First-principles data

PBEsol ΔSCF on r²SCAN+rVV10 geometries predicts that a surface Ta atom (bonded to 10 Ta, and to 2 C and W of the adsorbate; 0.1 Å above the adsorbate-free surface's top heavy atom) beside reacted W(CO)6 (split into C5O5W (on Ta) and CO (on Ta)) on clean Ta(110) (at a coverage of 0.81/nm²) (remark: its lab check passed, but had no case like this; other products may be lower) has a Ta 4f7/2 core-level binding energy relative to E$_F$ (calibrated against one experimental peak) of 22.25 eV and a Ta 4f7/2 CLS relative to the substrate component of 0.68 eV.